rock-salt lithium hydride, uniaxial [111] strain of +1.6%
functional: WC
calculated direct band gap: 2.823 eV

rhombohedral ordered AlP0.5As0.5 [R3m], under +3.6% shear between [0001] and [1-100]
functional: HSE06@PBE
calculated direct band gap: 2.760 eV